First-principles data

Task: estimate the HSE06 result for neutral Ge on the Se site (GeSe) (next to 3 In and 1 Sn) in SnGeIn₄Se₈ (R3m) (28-atom cell, chemical potentials of the pure elements) (remark: doubtful: it includes the strain energy of another functional's geometry).
Answer: formation enthalpy 0.96 eV

Q: What does PBEsol give for neutral Ir on the La site (IrLa) (4-fold site) in AuIrLa₃ (Cmcm) (30-atom cell, chemical potentials of the pure elements)?
A: The formation enthalpy is 2.58 eV.

Q: What does r2SCAN+D3(BJ)-ATM give for neutral Hg on the Se site (HgSe) (site 4 of 5) in Zn₂Hg₃Se₅ (Cm) (30-atom cell, chemical potentials of the pure elements)?
A: The formation enthalpy is 1.65 eV.

Task: estimate the PET-OMAD-S (machine-learned potential) result for a neutral In-site vacancy (VIn) in In₄Ca₉N (P1̄) (28-atom cell, chemical potentials of the pure elements).
Answer: formation enthalpy 1.41 eV

Task: estimate the rVV10 result for neutral Mo on the S site (MoS) (site 2 of 2) in Mo₂S₂SeTe (R3m) (24-atom cell, chemical potentials of the pure elements).
Answer: formation enthalpy 5.02 eV

Task: estimate the r²SCAN result for a neutral Al-site vacancy (VAl) in L21 AlCu₂Hf (32-atom cell, chemical potentials of the pure elements).
Answer: formation enthalpy 3.08 eV

Task: estimate the r²SCAN result for a neutral Zr-site vacancy (v_Zr) in Pt₆VZr (P4/mmm) (32-atom cell, chemical potentials of the pure elements).
Answer: formation enthalpy 4.54 eV

Q: What does HSE06 give for neutral W on the vanadium site (W_V) in WV₆Ge (Pm3̄) (32-atom cell, chemical potentials of the pure elements) (remark: doubtful: it includes the strain energy of another functional's geometry)?
A: The formation enthalpy is 0.35 eV.

Task: estimate the PET-OMat-S (machine-learned potential) result for neutral Nb on the Zr site (NbZr) (site 2 of 2) in NbZr₅Hf₂N₈ (P2/m) (32-atom cell, chemical potentials of the pure elements).
Answer: formation enthalpy 1.68 eV

Task: estimate the PBEsol result for a neutral B interstitial in HfCrFeAl (F-43m) (32-atom cell, from the pure elements).
Answer: formation enthalpy 2.08 eV

Task: estimate the PBEsol result for neutral Pt on the Si site (PtSi) (site 1 of 2) in Pt₂Ti₂GeSi (R3m) (48-atom cell, chemical potentials of the pure elements).
Answer: formation enthalpy 2.66 eV

Task: estimate the LDA result for neutral interstitial Ca (Caᵢ) in FeCaB (P4/nmm) (24-atom cell, chemical potentials of the pure elements) (remark: doubtful: it includes the strain energy of another functional's geometry).
Answer: formation enthalpy 1.99 eV

Task: estimate the HSE06 result for a neutral Pt-on-Al antisite (next to 6 Al, 6 Ni and 2 Pt) in PtNi5Al6 (Pmmm) (24-atom cell, from the pure elements) (remark: doubtful: it includes the strain energy of another functional's geometry).
Answer: formation enthalpy 0.74 eV

Task: estimate the MACE-MPA-0 (machine-learned potential) result for a neutral O interstitial in PtPd14Cu (Amm2) (48-atom cell, from the pure elements).
Answer: formation enthalpy 1.12 eV

Task: estimate the HSE06 result for neutral Cd on the Te site (CdTe) (next to 4 Cd and 2 Sn) in Sn₄CdTe₅ (I4/mmm) (50-atom cell, chemical potentials of the pure elements) (remark: doubtful: it includes the strain energy of another functional's geometry).
Answer: formation enthalpy 1.99 eV

Q: What does PBEsol give for a neutral Ca-site vacancy (VCa) (8-fold site) in SnAu₄Ca₃ (R3̄m) (32-atom cell, chemical potentials of the pure elements)?
A: The formation enthalpy is 2.43 eV.

Task: estimate the PET-OMAD-S (machine-learned potential) result for neutral interstitial Zn (Znᵢ) in Zn₆Pt₃Ba₂ (P31m) (33-atom cell, chemical potentials of the pure elements).
Answer: formation enthalpy -0.14 eV

Task: estimate the PBEsol result for a neutral Al-site vacancy (VAl) in AlB₆N₇ (C2) (56-atom cell, chemical potentials of the pure elements).
Answer: formation enthalpy 6.67 eV

Task: estimate the HSE06 result for a neutral Pt-site vacancy (VPt) in PtY₄Se₂S (P2/m) (32-atom cell, chemical potentials of the pure elements) (remark: doubtful: it includes the strain energy of another functional's geometry).
Answer: formation enthalpy 2.81 eV

Task: estimate the r²SCAN result for neutral As on the Al site (AsAl) (site 1 of 5) in Al₅GaAs₅Sb (P3m1) (48-atom cell, chemical potentials of the pure elements).
Answer: formation enthalpy 2.54 eV

Q: What does PBEsol give for a neutral Ga vacancy (site 2 of 3) in Ga3Al4As6Sb (Imm2) (28-atom cell, from the pure elements)?
A: The formation enthalpy is 3.34 eV.

Task: estimate the HSE06+D3(BJ) result for a neutral H vacancy in YHBr2 (R3m) (28-atom cell, from the pure elements) (remark: doubtful: it includes the strain energy of another functional's geometry).
Answer: formation enthalpy 1.24 eV

Q: What does PET-OMat-S (machine-learned potential) give for a neutral Sc vacancy (3-fold site) in Sc3N2 (P-3m1) (35-atom cell, Sc-rich)?
A: The formation enthalpy is 2.90 eV.

Q: What does HSE06 give for a neutral Pd-site vacancy (VPd) in PbPdTh (F4̄3m) (24-atom cell, chemical potentials of the pure elements) (remark: doubtful: it includes the strain energy of another functional's geometry)?
A: The formation enthalpy is 2.42 eV.

Q: What does PBEsol give for a neutral P vacancy in MnPdP (P4/nmm) (24-atom cell, from the pure elements)?
A: The formation enthalpy is 3.28 eV.

Task: estimate the PBEsol result for a neutral Te-site vacancy (VTe) (4-fold site) in CuScSrTe₃ (P2₁/m) (24-atom cell, chemical potentials of the pure elements).
Answer: formation enthalpy 2.65 eV

Task: estimate the AM05 result for a neutral Ga-site vacancy (VGa) in GaAsS₃Se (P1) (36-atom cell, chemical potentials of the pure elements) (remark: doubtful: it includes the strain energy of another functional's geometry).
Answer: formation enthalpy 2.93 eV

Task: estimate the r²SCAN result for a neutral O-site vacancy (v_O) (next to 2 Sb and 1 V) in SbVO₄ (I4₁md) (24-atom cell, chemical potentials of the pure elements).
Answer: formation enthalpy 3.87 eV

Task: estimate the PET-OMat-S (machine-learned potential) result for neutral Mg on the Ca site (MgCa) in CuMgCa (Pbcm) (24-atom cell, chemical potentials of the pure elements).
Answer: formation enthalpy 0.47 eV

Q: What does HSE06 give for neutral interstitial Te (Teᵢ) in HgIn₂Te₂ (P1̄) (30-atom cell, chemical potentials of the pure elements) (remark: doubtful: it includes the strain energy of another functional's geometry)?
A: The formation enthalpy is 0.35 eV.

Task: estimate the PET-OMAD-S (machine-learned potential) result for a neutral S-on-Se antisite (next to 4 Hg) in Hg3Zn3S4Se2 (Pmm2) (24-atom cell, from the pure elements).
Answer: formation enthalpy -0.04 eV

Task: estimate the SCAN result for a neutral Ru-site vacancy (VRu) in RuNb₅ (P4/mmm) (Nb-rich case, periodic cell with 24 atoms) (remark: doubtful: it includes the strain energy of another functional's geometry).
Answer: formation enthalpy 2.19 eV